Computed values

D022-type Ni₃Al was studied in MACE-MPA-0 (machine-learned potential) (remark: without LO-TO splitting), where its highest zone-center phonon frequency equals 306 cm-1.
Within r²SCAN, In₃GaN₃Sb (space group Pmm2, No. 25) (remark: without LO-TO splitting) is found to have a highest zone-center phonon frequency of 590 cm-1.